Task: estimate the DFT-PBE result for Li₆NBr₃ [I4/m].
Answer: formation energy per atom -1.13 eV/atom